* yellow thallous iodide: r²SCAN+rVV10 conduction-band density of states effective mass 0.57 m_e, minimum directional electron effective mass 0.25 m_e, heaviest principal electron mass 0.34 m_e, splitting between the lowest and next conduction bands at the conduction band minimum 0.63 eV, m*_DOS,h 1.04 m_e, mh* along the lightest direction 0.34 m_e
* NaBeAs [P6₃/mmc]: r²SCAN+rVV10 conduction-band density of states effective mass 2.232 m_e, minimum directional electron effective mass 0.551 m_e, heaviest principal electron mass 0.555 m_e, splitting between the lowest and next conduction bands at the conduction band minimum 0.95 eV, m*_DOS,h 1.397 m_e, mh* along the lightest direction 0.347 m_e
* Mg3Sb2 [P-3m1]: r²SCAN+rVV10 conduction-band density of states effective mass 0.69 m_e, minimum directional electron effective mass 0.22 m_e, heaviest principal electron mass 0.28 m_e, splitting between the lowest and next conduction bands at the conduction band minimum 4.06 eV, m*_DOS,h 0.50 m_e, mh* along the lightest direction 0.12 m_e; vs expt.: hole mass 0.57 m_e (hexagonal, density-of-states)
* tetragonal scheelite bismuth orthovanadate: r2SCAN meta-GGA conduction-band density of states effective mass 4.50 m_e, minimum directional electron effective mass 0.96 m_e, heaviest principal electron mass 8.22 m_e, splitting between the lowest and next conduction bands at the conduction band minimum 0.56 eV, m*_DOS,h 4.50 m_e, mh* along the lightest direction 1.13 m_e
* CrSb2S4I [C2/m]: r²SCAN+rVV10 conduction-band density of states effective mass 3.48 m_e, minimum directional electron effective mass 1.05 m_e, heaviest principal electron mass 5.00 m_e, splitting between the lowest and next conduction bands at the conduction band minimum 0.48 eV, m*_DOS,h 2.90 m_e, mh* along the lightest direction 0.40 m_e
* bixbyite-type chromic oxide: r²SCAN+U conduction-band density of states effective mass 1.31 m_e, closest approach in energy of the next band to the lowest conduction band in the vicinity of the CBM 0.35 eV, minimum directional electron effective mass 2.17 m_e, heaviest principal electron mass 2.17 m_e, splitting between the lowest and next conduction bands at the conduction band minimum 0.45 eV, m*_DOS,h 9.48 m_e
* RbCrO₂ [R3̄m]: r²SCAN+U+rVV10 conduction-band density of states effective mass 0.96 m_e, closest approach in energy of the next band to the lowest conduction band in the vicinity of the CBM 1.71 eV, minimum directional electron effective mass 0.57 m_e, heaviest principal electron mass 0.88 m_e, splitting between the lowest and next conduction bands at the conduction band minimum 1.87 eV, m*_DOS,h 7.70 m_e
* SrCaTiO₄ [I4mm]: r2SCAN meta-GGA conduction-band density of states effective mass 1.93 m_e, minimum directional electron effective mass 0.44 m_e, splitting between the lowest and next conduction bands at the conduction band minimum 0.85 eV, m*_DOS,h 3.39 m_e, mh* along the lightest direction 0.98 m_e, largest principal effective mass of holes 2.29 m_e
* FeSe [P4/nmm]: r2SCAN meta-GGA conduction-band density of states effective mass 7.18 m_e, minimum directional electron effective mass 2.08 m_e, heaviest principal electron mass 6.39 m_e, splitting between the lowest and next conduction bands at the conduction band minimum 0.25 eV, m*_DOS,h 4.08 m_e, mh* along the lightest direction 1.40 m_e
* ilmenite-type TiSnO3 [R-3]: r²SCAN+rVV10 conduction-band density of states effective mass 8.98 m_e, minimum directional electron effective mass 1.72 m_e, heaviest principal electron mass 1.95 m_e, splitting between the lowest and next conduction bands at the conduction band minimum 0.37 eV, m*_DOS,h 0.46 m_e, mh* along the lightest direction 0.39 m_e
* Ba₃Pb₅S₈ [Pmm2]: r²SCAN+rVV10 conduction-band density of states effective mass 0.90 m_e, minimum directional electron effective mass 0.26 m_e, heaviest principal electron mass 1.41 m_e, splitting between the lowest and next conduction bands at the conduction band minimum 0.15 eV, m*_DOS,h 0.64 m_e, mh* along the lightest direction 0.41 m_e
* sphalerite zinc(II) selenide: r2SCAN meta-GGA conduction-band density of states effective mass 0.126 m_e, minimum directional electron effective mass 0.131 m_e, heaviest principal electron mass 0.131 m_e, splitting between the lowest and next conduction bands at the conduction band minimum 4.54 eV, m*_DOS,h 2.012 m_e, mh* along the lightest direction 0.669 m_e; vs expt.: electron mass 0.14 m_e (zincblende, 300 K), hole mass 0.6 m_e (zincblende, 300 K)